DFT results

- cesium gallium telluride (CsGaTe$_{2}$) (C2/c): DFT (PBEsol) unit-cell parameter a 11.83 Å, lattice parameter b 11.83 Å, lattice parameter c 17.85 Å, mass density 4.936 g/cm³, mean NN distance 2.921 Å, conventional unit-cell parameter β 99.53 deg
- B2 W$_{0.5}$Mo$_{0.5}$ (Pm$\bar{3}$m), uniaxially strained by -1.5% along [111]: DFT (PBEsol) unit-cell parameter a 3.138 Å, mass density 15.04 g/cm³, mean NN distance 2.682 Å, shortest Mo nearest-neighbour distance 2.682 Å, maximum first-shell Mo–neighbour separation r$_{max}$ 2.730 Å, mean ε$_{trans}$ 0.473 %
- Ru$_{3}$Co intermetallic (Pmm2): DFT (PBEsol) unit-cell parameter a 2.658 Å, lattice parameter b 4.149 Å, lattice parameter c 4.559 Å, mass density 11.96 g/cm³, mean NN distance 2.564 Å
- AuIn2 (R3m): DFT (PBE) unit-cell parameter a 3.711 Å, lattice parameter c 19.00 Å, mass density 9.375 g/cm³, mean NN distance 2.881 Å, shortest In nearest-neighbour distance 2.881 Å, maximum first-shell In–neighbour separation r$_{max}$ 2.882 Å; vs experiment: AuIn2 (Fm-3m): density 10.3 g/cm³
- AlGaPAs (Pmm2), uniaxially strained by -2.4% along [010]: DFT (PBEsol) unit-cell parameter a 3.936 Å, lattice parameter b 3.841 Å, lattice parameter c 5.619 Å, mass density 3.960 g/cm³, mean NN distance 2.381 Å, shortest P nearest-neighbour distance 2.363 Å
- lead iron tin oxide (PbFe$_{2}$SnO$_{6}$) (P4/mmm): DFT (PBE) unit-cell parameter a 3.860 Å, lattice parameter c 7.716 Å, mass density 7.706 g/cm³, mean NN distance 2.081 Å
- MoTiS$_{3}$Se (P3m1), under biaxial strain of +1.5% in the (0001) plane: rev-vdW-DF2 unit-cell parameter a 3.323 Å, lattice parameter c 24.44 Å, mass density 4.533 g/cm³, mean NN distance 2.454 Å, shortest Mo nearest-neighbour distance 2.433 Å, maximum first-shell Mo–neighbour separation r$_{max}$ 2.554 Å
- ordered PdTe$_{0.5}$Se$_{1.5}$ (P2$_{1}$), uniaxially strained by +1% along [001]: DFT (PBEsol) unit-cell parameter a 6.235 Å, lattice parameter b 6.227 Å, lattice parameter c 6.328 Å, mass density 7.805 g/cm³, mean NN distance 2.562 Å, shortest Se nearest-neighbour distance 2.538 Å